Simulation summary

Within TASK, BaAl2Sn2 [P4/nmm] (remark: doubtful) is found to have a N(E) within ~0.2 eV of EF of 0.345 states/eV per atom. A (100) surface slab of WPd3 (film thickness ca. 9 Å, {0001} surface in the underlying hexagonal setting, Au substitution at the outermost Pd positions) was studied in GGA-PBEsol, where its N(E) within ~0.2 eV of EF equals 0.763 states/eV per atom. A Cu_Ta center (site 2 of 2) in 4H(b)-tantalum diselenide (on 1 of 12 sublattice sites) was studied in r²SCAN (remark: doubtful: it includes the strain energy of another functional's geometry), where its substitution energy equals 3.52 eV. Within r²SCAN, Sc6O [P-31m] is found to have a N(E) within ~0.4 eV of EF of 1.355 states/eV per atom. Within MACE-MPA-0 (machine-learned potential), a Mn_Cu center (next to 8 Al, 5 Cu and 1 Ni) in CoNi2Cu2Al5 [P4mm] (on 1 of 8 sublattice sites) is found to have a substitution energy of -0.32 eV. Within mBEEF, a CaPdZnGa(11-20) slab [R3m] (4.3 Å thick layer) is found to have an electron work function of 3.93 eV. L12 PtCu3 was studied in vdW-DF3-opt2, where its theoretical band gap equals 0.00 eV. As measured, PtCu3 (Pm-3m) has a band gap of 0 eV (ordered L1_2, metallic, no gap). A Pb_Al center in ordered Sc2CuGa0.5Al0.5 [R-3m] (on 1 of 4 sublattice sites) was studied in rev-vdW-DF2 (remark: doubtful: it includes the strain energy of another functional's geometry), where its substitution energy equals 0.28 eV. Within BLYP, a NbV5W4(1 1 0) slab [P4/mmm] (8.6 Å thick layer) is found to have a theoretical band gap of 0.00 eV. A neutral Se interstitial in HgZnSe2 [Pmn21] (32-atom cell, from the pure elements) was studied in PET-OMat-S (machine-learned potential), where its formation enthalpy equals 1.46 eV. Within GGA-PBEsol, a Sb_Ta center (4-fold site) in Ta5Si3 (pentatantalum trisilicide) [Fmmm] (on 1 of 20 sublattice sites) is found to have a substitution energy of 4.72 eV. a Pb2Cd2SnSe5(1 0 0) slab [R-3m] (10.7 Å thick layer) was studied in mBEEF, where its ionization potential (IP) equals 4.65 eV. A neutral Mo vacancy in WMo2S6 [Cm] (36-atom cell) was studied in r2SCAN+D3(BJ), where its average outward displacement of the defect's nearest neighbors equals 0.043 angstrom and its maximum host-atom displacement equals 0.069 angstrom. A neutral Sb_As center (site 1 of 3) in In6P2As3Sb [P1] (24 atoms/cell) was studied in r²SCAN, where its average outward displacement of the defect's nearest neighbors equals 0.117 angstrom and its maximum host-atom displacement equals 0.140 angstrom. Within M06-SX, BeAg2SnTe4 [I-42m] (remark: doubtful: the average over energy may be far from the value at the Fermi level itself, and can even change the other way) is found to have a N(E) within ~0.4 eV of EF of 0.029 states/eV per atom. A (10-10)-oriented surface of LiInSe2 (lithium indium diselenide) [R-3m] (5.6 Å thick layer) was studied in GGA-PBEsol, where its average nearest-neighbor distance ⟨dNN⟩ equals 2.576 angstrom, its z_max − z_min of the slab's atomic positions equals 5.566 angstrom and its shortest nearest-neighbor distance equals 2.418 angstrom. Sr4Cu4BiSb3 [Imm2] was studied in r²SCAN, where its elastic-constant Debye temperature TD equals 267.2 K. Within HSE, the (001) surface of LaBrI2 [P21/m] (7.5 Å film) is found to have an ionization potential (IP) of 7.17 eV. A neutral O_i center in Sr3GeO [Imma] (30-site supercell, all Δμ = 0 relative to the elemental phases) was studied in PBEsol+D3(BJ) (remark: doubtful: it includes the strain energy of another functional's geometry), where its formation enthalpy equals -4.07 eV. Within HSE, KNa2YBrCl5 [P1] is found to have a ΔHf of -2.16 eV atom⁻¹. Within HISS, C substituting for N in Nb8N [P42/mnm] (1 in 4) is found to have a N(E) within ~0.4 eV of EF of 0.700 states/eV per atom. The (100) surface of VPt2Pd6 [Fmmm] (5.8 Å film) was studied in GGA-PBEsol, where its surface energy γ equals 2.15 J/m^2. Within r²SCAN, Ti2ZnAl2Ga [P2/m] is found to have a volume of 15.4 Å³ per atom. A (1 0 0)-oriented surface of argutite (germanium dioxide) (11.1 Å thick layer) was studied in r²SCAN, where its conduction band minimum below the vacuum level equals 6.01 eV. A neutral v_Ta center (site 2 of 2) in V3Ta2NbC6 [P4mm] (48-site supercell, all Δμ = 0 relative to the elemental phases) was studied in HSE (remark: doubtful: it includes the strain energy of another functional's geometry), where its formation enthalpy equals 5.84 eV. Ti6CoS2 [P-62m] was studied in MACE-MPA-0 (machine-learned potential), where its elastic constant C44 equals 72.61 GPa, its Poisson's ratio (Voigt–Reuss–Hill average) equals 0.322, its longitudinal sound speed in the polycrystalline material equals 6.416 km s⁻¹, its aggregate shear-wave velocity VS equals 3.289 km s⁻¹ and its elastic-constant Debye temperature TD equals 451.4 K. Within GGA-PBEsol, a LuCuAl(10-10) slab [P-62m] (6.0 Å thick layer) is found to have a surface energy γ of 1.77 J/m^2. Within HSE, a Pb_Mo center (site 2 of 4) in ordered W0.375Mo0.625 [P4mm] (on 1 of 20 sublattice sites) is found to have a substitution energy of 2.68 eV. Ta-site vanadium in ZrTi2TaN4 [P2/m] (on 1 of 4 sublattice sites) was studied in HSE, where its N(E) within ~0.4 eV of EF equals 0.293 states/eV per atom, its spin polarisation of the electronic states near the Fermi level equals -6.26 % and its largest single-site spin moment (m_max) equals 2.010 Bohr magnetons. A neutral V_Y center (site 1 of 3) in Y5PdAl4 [P4/mmm] (40-site supercell, all Δμ = 0 relative to the elemental phases) was studied in PET-OMat-S (machine-learned potential), where its formation enthalpy equals 1.26 eV. Within GGA-PBEsol, YIr3AlB [P63/mmc] (remark: doubtful: the cell and its end members may not have kept one structure) is found to have an enthalpy of mixing ΔH_mix from the P6/mmm end members YIr3B2 and YIr3Al2 of 194.0 meV atom⁻¹. Within WC, a neutral V_Sr center in SrLaCuTe3 [P-1] (36-site supercell, all Δμ = 0 relative to the elemental phases) (remark: doubtful: it includes the strain energy of another functional's geometry) is found to have a formation enthalpy of 4.88 eV.